First-principles data

Compound, Symmetry, System, Theory, Result
CaInTaO5, C2/c, -, r²SCAN, energy above the convex hull 126 meV atom⁻¹; crystal binding energy relative to isolated atoms 6.07 eV atom⁻¹; density 5.74 g cm⁻³; formation energy with SOC -2.738 eV atom⁻¹
C8H14N2O7S2, P2/c, -, r2SCAN+rVV10, ΔHf -0.40 eV atom⁻¹
SrPdGaSn, #160, -, r²SCAN, mean Bader charge on strontium atoms 1.38 e; mean Bader charge on palladium atoms -1.01 e; mean Bader charge on gallium atoms -0.10 e; mean Bader charge on tin atoms -0.27 e
CmPtAs, #187, -, r²SCAN, net magnetisation 7.13 μB per formula unit; μ_0M_s 1.31 T; spin polarization at EF 28 %
InTi4N3, #194, -, r²SCAN, ρλ along the worst axis 51.6 ×10⁻¹⁶ Ω m²
K3PrDy2O6, #12, -, r2SCAN shifted to the HSE06 gap, zero-frequency electronic refractive index 1.82; high-frequency dielectric constant 3.31; refractive index n (λ = 589 nm) 1.85; birefringence in the long-wavelength limit 0.082; Δn(589 nm) 0.088; Abbe no. 39
LaCoSi3, Cmmm, -, r²SCAN, mean Bader atomic volume of lanthanum 20.2 Å³; mean Bader atomic volume of cobalt 14.8 Å³; mean Bader atomic volume of silicon 18.2 Å³
RhIrPt2, #160, -, r²SCAN, interband part of Im ε(ω) at a photon energy of 3 eV 14; interband part of Im ε(ω) at a photon energy of 5 eV 4.3
Y3Bi2Se, #164, -, r2SCAN+rVV10, interband part of Im ε(ω) at a photon energy of 0.5 eV 9.2; interband part of Im ε(ω) at a photon energy of 0.75 eV 18; interband part of Im ε(ω) at a photon energy of 1 eV 9.3; interband part of Im ε(ω) at a photon energy of 1.25 eV 6.7; interband part of Im ε(ω) at a photon energy of 1.5 eV 5.0; interband part of Im ε(ω) at a photon energy of 2 eV 11
Nb2NiTe6, #12, -, r2SCAN+rVV10, calculated band gap with SOC 0.00 eV
YbNbF7, #11, -, r²SCAN, "unsigned on-site spin magnetic moment (Yb, w/ SOC) 0.47 μ_B; unsigned on-site spin magnetic moment (Nb, w/ SOC) 0.28 μ_B"
Pd8In2Ga, #71, -, r²SCAN, "optical dielectric constant (real part, 633 nm) -9.1; imaginary dielectric function ε2(633 nm) 17"
Cu4AgIn, #216, -, r²SCAN, second-order elastic constant C11 157 GPa; second-order elastic constant C12 108 GPa; second-order elastic constant C44 41.3 GPa
Na2BaCeSe4, P2/m, -, r2SCAN+rVV10, energy spacing of the two uppermost valence bands 0.20 eV
silver monofluorophosphate, #15, -, r²SCAN, energy spacing of the two uppermost valence bands 0.00 eV
Cs2RbInBi2, Ibam, -, r2SCAN+rVV10, "electron effective mass mn* (density of states) 0.12 mₑ; Nc at room temperature 1.1e+18 per cm³; energy offset of the second conduction band from the first 0.71 eV; hole effective mass 1.2 mₑ; m*_DOS,h 1.8 mₑ; hole effective density of states (Nv) at room temperature 6.2e+19 per cm³"
K5Zr2F13, #12, -, r²SCAN, mean Bader charge on potassium atoms 0.90 e; mean Bader charge on zirconium atoms 2.88 e; mean Bader charge on fluorine atoms -0.79 e
C18H22N4O4, #2, -, r2SCAN+rVV10, second-order elastic constant C45 -5.8 GPa; second-order elastic constant C46 -17.4 GPa; second-order elastic constant C56 12.7 GPa
LaNiPdSbAs, P4/nmm, -, r²SCAN, bulk modulus B0 111 GPa
Cs2NaSbBr6, #225, 121Sb Mössbauer parameters, r2SCAN+rVV10, δ(Sb) relative to InSb -9.98 mm/s; Mössbauer quadrupole coupling of antimony 0.00 mm/s
NaAgMnTe2, #156, -, r2SCAN+rVV10 shifted to the HSE06 gap, zero-frequency electronic refractive index 2.64; high-frequency dielectric constant 6.99; refractive index n (λ = 589 nm) 2.99; birefringence in the long-wavelength limit 0.028; Δn(589 nm) 0.114; direct optical absorption onset E_onset at 1 μm⁻¹ 1.91 eV
YbIr3B2, P6/mmm, -, r²SCAN, mean Bader atomic volume of ytterbium 14.1 Å³; mean Bader atomic volume of iridium 17.4 Å³; mean Bader atomic volume of boron 6.6 Å³
Pb4SeCl6, #8, -, r2SCAN+rVV10, cell volume per atom 26.7 Å³/atom
HfMnSi, #139, -, r²SCAN, "unsigned on-site spin magnetic moment (Mn, w/ SOC) 2.50 μ_B"